crystal, space group, method, remark, mixing energy relative to PtCuO2 and PdCuO2 in the R-3m structure [meV per atom]
Cu2PtPdO4, P2/m, optPBE-vdW, doubtful: it includes the strain energy of another functional's geometry, -2.773